DFT-PBEsol gives interstitial Ni in BN [F-43m] (neutral) a nearest-neighbor Ni–N distance of 1.70 angstrom, an interatomic distance r_Ni–N (2nd nearest N) of 1.77 angstrom, a Ni–N distance (3rd nearest N atom) of 1.79 angstrom, a Ni–B interatomic distance (2 closest B neighbours) of 1.82 angstrom, a separation between nickel and its 4th closest neighboring nitrogen atom of 1.91 angstrom and a Ni–B distance (3rd nearest B atom) of 1.94 angstrom. DFT-HSE06 gives a Ni atom occupying a Ga lattice site in hexagonal GaN (neutral, 3 unpaired electrons) a Ni–N interatomic distance (4 closest N neighbours) of 1.94 angstrom and a stretching force constant between nickel and each of its 4 nearest nitrogen atoms of 6.5 eV/Å².